Calculated properties

one-shot HSE06 on r²SCAN+rVV10 orbitals and geometries gives a freestanding (111)-oriented HfO<sub>2</sub> thin film 2 cation layers thick, cut from the ferroelectric orthorhombic Pca2_1 phase (uncapped clean surfaces, c-axis polar) (remark: not checked against measurements; the k-mesh can miss a band edge) an ionization energy at the positive polar face of 7.20 eV, an ionization energy (IE) at the face with negative polarization charge of 8.02 eV, an electron affinity χ of the positively poled surface of 1.75 eV, an electron affinity of the negative polar surface of 2.58 eV and a computed energy band gap (counting any surface states) of 5.45 eV.